Calculated properties

At the r2SCAN level, FeRh₄Zn₂Ga (space group P4/mmm, no. 123) shows a L* value of 79, a redness (a*) of -1, a CIELAB yellow-blue coordinate b* of -1 and a C* (CIELAB color) of 1.